Bi₂ZrO₅ in Cmc2₁ was studied in r²SCAN, where its static dielectric constant κ equals 27.
Within GGA-PBEsol, Mg₂CdZnSe₄ in P4̄m2 (-1% biaxial strain in the (110) plane) is found to have a total energy per atom referenced to zero strain of 0.797 meV atom⁻¹ and an average in-plane stress (tensile positive) of -0.503 GPa.
Within WC, Na₂YBiTe₄ in P2/m (remark: doubtful) is found to have a hole effective mass (harmonic mean over directions) of 0.483 m_e.
Within r²SCAN+rVV10, Sn₂Cd₂STe₂Se in Pm (on the lattice of Sn2Ge2STe2Se) (remark: without LO-TO splitting) is found to have an ω_max(Γ) of 213 cm-1.
Cs₂H₂FBr₃ in Fmm2 was studied in GGA-PBEsol, where its E_form equals -1.5 eV/atom.
Within optB88-vdW, ordered TiGe₀.₅Si₁.₅ in P4/mmm is found to have a density of electronic states g(E) within roughly 0.4 eV on either side of the Fermi level of 0.807 states/eV per atom.
Within GFN1-xTB (tight binding), Al₄NAs₃ in Amm2 (remark: doubtful: it relaxed to a cell whose proportions differ from the given one's by over 8%) is found to have a lowest q = 0 optical phonon frequency ν_opt (minus sign if imaginary) of 13.52 cm-1.
BaMgSe₂ in Cmcm was studied in r²SCAN, where its mass density equals 4.455 g cm⁻³, its mean nearest-neighbour (NN) spacing equals 2.740 Å, its length of lattice vector a equals 4.318 Å, its cell length b equals 14.71 Å, its lattice parameter c equals 7.501 Å and its average nearest-neighbor distance at the 2-coordinate Se site equals 2.552 Å.
Pb₂CdSn₃Se₆ in C2/m was studied in rSCAN, where its calculated E_g (direct) equals 0.616 eV.
VIr2Zn in P4/mmm was studied in GGA-PBEsol, where its E_form equals -0.4 eV/atom.
Within MACE-MPA-0 (machine-learned potential), In₅Ge in Cmmm (remark: doubtful: it relaxed to a cell whose proportions differ from the given one's by over 8%) is found to have an E_form of 0.1 eV/atom.
Hf2SnSTeSe4 in P1 was studied in rev-vdW-DF2 (remark: doubtful: it includes the strain energy of another functional's geometry), where its E_form equals -1.0 eV/atom.
Within PET-OMat-S (machine-learned potential), KBaTi2O6 in Fm-3m is found to have a v_L (polycrystal) of 7.540 km/s, an aggregate shear-wave velocity V_S of 4.394 km/s and a Debye temperature (elastic) of 619.8 K.
Ga5N2Sb3 in Imm2 was studied in HSE, where its average volume per atom equals 19 A^3/atom.
KAuC₂ in P4₂/mmc (-1.2% biaxial strain in the (001) plane) was studied in r²SCAN, where its static dielectric constant κ equals 8.
Within r²SCAN, In₂CoNiSb₂ in R3m (-1% biaxial strain in the (10-10) plane) (remark: without LO-TO splitting) is found to have an ω_max(Γ) of 205 cm-1.
Within GGA-PBEsol, LuRhPtAu in Pmmm is found to have an aggregate shear-wave velocity V_S of 2.214 km/s and a Debye temperature (elastic) of 289.4 K.
CdGaAlSTeSe2 in P1 was studied in TM (remark: doubtful), where its hole effective mass (harmonic mean over directions) equals 0.763 m_e.
Within PET-OMat-S (machine-learned potential), NiCu2Sn2 in P-6m2 is found to have a Hill shear modulus of 45.33 GPa, a VRH Young's modulus of 118.9 GPa, an elastic stiffness constant C11 of 168.9 GPa, an elastic stiffness constant C12 of 91.29 GPa, an elastic stiffness constant C13 of 53.44 GPa and an elastic stiffness constant C33 of 209.4 GPa.
AgCuIn in I4mm was studied in PET-MAD-S 1.6 (machine-learned potential), where its elastic stiffness constant C44 equals 53.29 GPa and its Poisson's ratio (Hill) equals 0.380.
PbHfO₃ in R3̄ was studied in GGA-PBEsol (remark: doubtful: two programs disagree under PBEsol), where its lattice contribution to the c-axis thermal conductivity at 300 K equals 0.937 W/m·K.
Li₂TiF₆ in P3̄1m was studied in GGA-PBEsol, where its lowest q = 0 optical phonon frequency ν_opt (minus sign if imaginary) equals 168.6 cm-1, its average high-frequency dielectric constant equals 2.580, its orientationally averaged refractive index in the long-wavelength limit equals 1.606 and its birefringence (n_e − n_o) equals 0.019.
Within GGA-PBEsol, HfTiNbN₃ in I4mm (at 3 GPa) (remark: without LO-TO splitting) is found to have an ω_max(Γ) of 643 cm-1.
ordered AlAs₀.₄Sb₀.₆ in I4̄m2 was studied in GGA-PBEsol, where its calculated electronic band gap equals 0.7 eV.